Crystal  Symmetry  Case  Functional  Remark  Result
GeS4Si3Ta4  I-42m, no. 121  -  r2SCAN+rVV10  -  formation energy -0.69 eV/atom
Mg2Pd3Sb  P-3m1, no. 164  under biaxial strain of -1.2% in the (0001) plane  OFR2  -  density of states within about 0.2 eV of the Fermi level 0.344 states/eV per atom; energy relative to the unstrained cell 3.414 meV/atom; mean in-plane stress, positive in tension -2.771 GPa
MoGeSi  F222  -  SevenNet-l3i5 (machine-learned potential)  -  volume 14.6 Å³/atom
NbSi2C3  Imm2  -  PET-OMat-S (machine-learned potential)  -  bulk modulus 190 GPa
Pb3S3Se2Zn2  R-3m, no. 166  -  r2SCAN+SOC  -  formation energy -0.53 eV/atom
Mo6TiV4Zr  C2/m, no. 12  -  r²SCAN  -  density of states within about 0.4 eV of the Fermi level 1.038 states/eV per atom; highest zone-centre vibration of the computed cell 287.7 cm⁻¹; energy of mixing from TiV2Mo3 and ZrV2Mo3 in the Cmmm structure 7.116 meV/atom
NbNi  P4/mmm  -  LDA  -  elastic Debye temperature 336.5 K
Al7Sn3  C2/m, no. 12  -  HSEsol  doubtful  density of states within about 0.2 eV of the Fermi level 0.363 states/eV per atom
Cd2CuGaSe4  I-4, no. 82  -  HSE06  -  lowest optical phonon at the zone centre (negative if imaginary) 51.52 cm⁻¹
CGe3HfSi2Sn  Cm, no. 8  -  PET-MAD-S 1.6 (machine-learned potential)  -  bulk modulus 80 GPa
La2Pd3NiAl2  P3m1  -  r²SCAN  -  resistivity from phonons at 300 K (in the basal plane) 17.64 μΩ cm; resistivity from phonons at 300 K (along c) 41.08 μΩ cm; electron-phonon coupling constant λ 0.392; electrons' mean free path at 300 K 6.339 nm
MgS3SeZn3  Amm2, no. 38  -  r²SCAN  -  formation energy -1.12 eV/atom
Bi2SbSc3  P-3m1, no. 164  -  LDA  -  volume 24.8 Å³/atom
BrCaClH4O2  Imm2, no. 44  -  PBEsol  -  theoretical band gap 4.91 eV
GaHf2Zn3  R-3m, no. 166  -  PBEsol  -  bulk modulus 128 GPa
AuLaNiZn  R3m, no. 160  -  PET-OMat-S (machine-learned potential)  -  elastic constant C44 23.04 GPa; Poisson's ratio (Hill average) 0.349; longitudinal speed of sound in a polycrystal 3.474 km/s; transverse speed of sound in a polycrystal 1.673 km/s; elastic Debye temperature 204.4 K